Calculated properties

According to r2SCAN+rVV10, Sn4SbSe7 [P-3m1, No. 164] has a shear modulus G of 12 GPa and a Young's modulus of 33 GPa.
According to PBEsol, TiCuSiAs [P4/nmm] has a bulk elastic modulus of 138 GPa.
At the r2SCAN with the gap of HSE06, with independent particles level, Cu2SiTeSe2 [Imm2, No. 44] shows a film k at 365 nm of 1.11 and a real part of the film's complex refractive index at 365 nm of 3.55.
According to r2SCAN, for the best-conducting or the mean polarisation, NbLaSi3 [P6_3/mmc, No. 194] (remark: above a zero of ε1 at 0.59 eV that is too damped to count) has an energy ħω_pl of the lowest plasma resonance (highest-conductivity or mean polarisation) of 16.12 eV.
At the r²SCAN level, Ta3ZrC4 [I4/mmm, No. 139] shows a current spin polarization P (majority minus minority) of 0.00 %, an ω_p,min over all directions of 6.15 eV, a ħω_p (largest principal component) of 7.33 eV, a ρ × λ of 8.9 10⁻¹⁶ Ω m², a resistivity × electron MFP, best axis of 8.2 10⁻¹⁶ Ω m² and a resistivity–mean free path product along the least favorable axis of 10.7 10⁻¹⁶ Ω m².
At the r²SCAN level, BiCo6Y12 [Im-3, No. 204] shows a V/N of 24.5 Å^3/atom.
According to r2SCAN+rVV10, Ga4Au3K [P4/mmm, No. 123] has a net spin moment of 0.00 μB/atom.
According to HSE06, Zr2MgO5 [Cmcm, No. 63] has an enthalpy of formation of -3.37 eV/atom.